Computed values

ordered Cd<sub>0.625</sub>Zn<sub>0.375</sub>S in P3m1, neutral missing Zn atom (site 3 of 3), 48-atom host supercell, chemical potentials taken from the elemental phases
functional: DFT-r2SCAN
defect formation enthalpy ΔH<sub>f</sub>: 4.57 eV

Na<sub>4</sub>MgSi<sub>2</sub>Se<sub>6</sub> in C2, Sb on the Si site, 1 out of 4
functional: DFT-HSE06
calculated largest energy gap near the Fermi level: 1.625 eV
calculated E<sub>LUMO</sub> − E<sub>HOMO</sub>: 0.000 eV
experiment: undoped Na4MgSi2Se6 (monoclinic, C2): band gap = 2.85 eV

Hf4C3Sb in P63/mmc, B substituting for C (site 1 of 2), 1 in 18
functional: DFT-r2SCAN
a-axis length: 3.353 Å
cell length c: 24.54 Å
⟨d<sub>NN</sub>⟩ (dopant site, 6-fold coordination): 2.354 Å
ΔV<sub>atom</sub>/V<sub>atom</sub>: 0.568 %

Rh<sub>2</sub>Pt in Pnma
functional: DFT-r2SCAN
density of states within about 0.4 eV of the Fermi energy: 1.513 states/eV per atom

In<sub>3</sub>Al<sub>4</sub>P<sub>2</sub>As<sub>5</sub> in Cm, neutral P-on-As antisite defect (site 4 of 5), supercell of 42 atoms
functional: DFT-HSE06
calculated largest energy gap near the Fermi level: 2.014 eV
calculated E<sub>LUMO</sub> − E<sub>HOMO</sub>: 2.014 eV

SnSiTe<sub>3</sub> in P-31m, atomically thin sheet, 1-layer
functional: rVV10
work function φ: 5.09 eV

Ru<sub>2</sub>PtCuAl<sub>2</sub> in P4/mmm, Zn on the Pt site, 1 out of 4
functional: r2SCAN+SOC
energy of substitution: 1.52 eV

LaRu2GeN in Cmcm, (100) surface, 3.9 Å film
functional: rev-vdW-DF2
remark: doubtful: it includes the strain energy of another functional's geometry
surface energy γ: 1.68 J m-2

HfFeB<sub>4</sub> in Cmmm, neutral C in an interstitial position, 24-atom host supercell, chemical potentials taken from the elemental phases
functional: MACE-MPA-0 (machine-learned potential)
defect formation enthalpy ΔH<sub>f</sub>: 4.45 eV

Rb<sub>4</sub>GeO<sub>4</sub> in P-1
functional: DFT-PBEsol
formation energy from the elements: -1.68 eV per atom

YScIn2N4 in Cmmm, P substituting for N (next to 4 In, 1 Sc and 1 Y), 1 in 16
functional: DFT-PBEsol
density of states within about 0.4 eV of the Fermi energy: 0.097 states/eV per atom

Ti<sub>3</sub>Si<sub>5</sub>C<sub>8</sub> in Pm
functional: revPBE0
calculated largest energy gap near the Fermi level: 2.616 eV
calculated E<sub>LUMO</sub> − E<sub>HOMO</sub>: 2.616 eV

LaZrGe in P4/nmm, neutral missing La atom, 24-atom host supercell, chemical potentials taken from the elemental phases
functional: r2SCAN+SOC
remark: doubtful: it includes the strain energy of another functional's geometry
defect formation enthalpy ΔH<sub>f</sub>: 2.91 eV

Chevrel-phase Mo<sub>3</sub>S<sub>4</sub>, Cr on the Mo site, 1 out of 12
functional: DFT-PBEsol
energy of substitution: 0.20 eV

AgAl in P6<sub>3</sub>/m
functional: DFT-r2SCAN
remark: doubtful
density of states within about 0.4 eV of the Fermi energy: 0.179 states/eV per atom

BaNiSnGe<sub>2</sub> in I4mm
functional: DFT-PBEsol
C33: 119.7 GPa
C44: 45.82 GPa
Poisson's ratio from the Hill-averaged bulk and shear moduli: 0.268
v<sub>L</sub> (polycrystal): 4.257 km s⁻¹
transverse acoustic velocity v<sub>T</sub> in polycrystalline form: 2.397 km s⁻¹
Debye temperature (elastic): 286.0 K